DFT results

compound & symmetry & case & functional & calculated E$_g$ [eV] & expt. \\
\hline
monoclinic InB$_3$N$_4$ & No. 8 & - & HSE06 & 2.00 & - \\
ZnGe & Cmc21 & - & PBEsol & 0.00 & - \\
Ca2AlBiO6 & I4/m & on the lattice of Sr2AlBiO6 & r²SCAN & 1.46 & - \\
Na$_{2}$Li$_{2}$Zn$_{2}$SeS$_{3}$ & Cm & - & HSE06 & 2.46 & - \\
monoclinic YIn$_2$AlN$_4$ & No. 6 & - & M11 & 7.24 & - \\
SiSn & R3m & - & LDA & 0.34 & - \\
trigonal PbSe (lead monoselenide) & No. 156 & - & LDA & 0.00 & PbSe (Fm-3m): band gap 0.27 eV (approximate) \\
SrAuAs & P-6m2 & - & HISS & 0.00 & - \\